Simulation summary

Q: What does transition-state theory on ωB97M-V//r²SCAN+rVV10 give for the reaction OH* + HexSH → C6H13S* + H2O (HexSH = hexanethiol) on methylated amorphous SiO<sub>2</sub> with 2.8 Si-CH<sub>3</sub>/nm² and 1.4 OH/nm² (model of SiOCH) (surface cell area 1.45 nm², p = 10 Pa) (remark: r2SCAN+rVV10 missed its lab check on sticking probabilities; one patch of a glass that a learned potential made; the slab may have a lower form)?
A: The log10 of the site-normalised net rate (s⁻¹) at 150 °C, parallel reactions not considered is -13.4, the log10 of the site-normalised net rate (s⁻¹) at 250 °C, parallel reactions not considered is -11.2, the log10 of the site-normalised net rate (s⁻¹) at 350 °C, parallel reactions not considered is -9.7 and the log10 of the site-normalised net rate (s⁻¹) at 450 °C, parallel reactions not considered is -8.5.

Q: What does transition-state theory on ωB97M-V//r²SCAN+rVV10 give for the reaction C11H19O2* + H2 → Hthd + H* at a full inhibitor layer of 2,2,6,6-tetramethyl-3,5-heptanedione (enol) (bound by Hthd + NH2* → C11H19O2* + NH3; 1.7 per nm²) on a-Si<sub>3</sub>N<sub>4</sub> with 4.3 NH<sub>2</sub>/nm² and 4.3 NH/nm² (surface cell area 1.16 nm², p = 10 Pa) (remark: r2SCAN+rVV10 missed its lab check on layers' densities and losses; crowded by its periodic images; its edge-sharing tetrahedra may be unusually reactive; one patch of a glass that a learned potential made; the slab has a lower form)?
A: The log10 of the site-normalised net rate (s⁻¹) at 150 °C, parallel reactions not considered is -23.7, the log10 of the site-normalised net rate (s⁻¹) at 250 °C, parallel reactions not considered is -18.8, the log10 of the site-normalised net rate (s⁻¹) at 350 °C, parallel reactions not considered is -15.5 and the log10 of the site-normalised net rate (s⁻¹) at 450 °C, parallel reactions not considered is -13.1.